| crystal | symmetry | method | result |
|---|---|---|---|
| SnPd₂Mg₂ | P4/mbm | DFT (r2SCAN) | electronic density of states N(E_F) with SO coupling 0.31 per eV per atom |
| ScBa₂Sb₂ | Ibam | r2SCAN+rVV10 | electronic density of states N(E_F) with SO coupling 0.29 per eV per atom |
| Zn₂AuZr | Cmcm | DFT (r2SCAN) | electronic density of states N(E_F) with SO coupling 0.48 per eV per atom |
| La3Mg7Pt4 | C2/m | DFT (r2SCAN) | electronic density of states N(E_F) with SO coupling 0.62 per eV per atom; cohesive energy with SOC 3.90 eV atom⁻¹ |
| Sn₂Cu₉Ca | P4/mbm | DFT (r2SCAN) | electronic density of states N(E_F) with SO coupling 0.32 per eV per atom |
| La₆SiBi₂Te₃ | C2/m | r2SCAN+rVV10 | electronic density of states N(E_F) with SO coupling 0.39 per eV per atom |
| Ir₆TaZr | P4/mmm | DFT (r2SCAN) | electronic density of states N(E_F) with SO coupling 0.47 per eV per atom; cohesive energy with SOC 7.21 eV atom⁻¹ |
| Rh4Pt3 | Imm2 | DFT (r2SCAN) | electronic density of states N(E_F) with SO coupling 1.51 per eV per atom; cohesive energy with SOC 5.23 eV atom⁻¹ |
| KPb(CO3)2 | C2/c | DFT (r2SCAN) | electronic density of states N(E_F) with SO coupling 0.23 per eV per atom |
| PtMo₅Ta₆ | Immm | DFT (r2SCAN) | electronic density of states N(E_F) with SO coupling 0.46 per eV per atom |
| Sn₄Gd₅ | Pnma | DFT (r2SCAN) | electronic density of states N(E_F) with SO coupling 0.36 per eV per atom |
| MoRhIr4 | Cmmm | DFT (r2SCAN) | electronic density of states N(E_F) with SO coupling 0.67 per eV per atom |
| Ca3In4Sn | Cmcm | DFT (r2SCAN) | electronic density of states N(E_F) with SO coupling 0.37 per eV per atom |
| Zr2VTe6 | C2/m | r2SCAN+rVV10 | electronic density of states N(E_F) with SO coupling 0.31 per eV per atom |
| Sn4Bi | R-3m | r2SCAN+rVV10 | electronic density of states N(E_F) with SO coupling 0.55 per eV per atom |
| LaYAu2 | Amm2 | DFT (r2SCAN) | electronic density of states N(E_F) with SO coupling 0.64 per eV per atom |